Calculated properties

5-layer stack of H-MoTe2 in AbA BcB CaC BcB CaC stacking, stacking listed bottom to top, anions in uppercase / HSE06 on r2SCAN+rVV10 geometries (remark: not checked against measurements) / mean electrostatic potential at layer 2's atoms minus layer 1's (from the bottom) -43.9 mV / mean electrostatic potential at layer 3's atoms minus layer 2's (from the bottom) -51.2 mV / mean electrostatic potential at layer 4's atoms minus layer 3's (from the bottom) 48.8 mV / mean electrostatic potential at layer 5's atoms minus layer 4's (from the bottom) -57.5 mV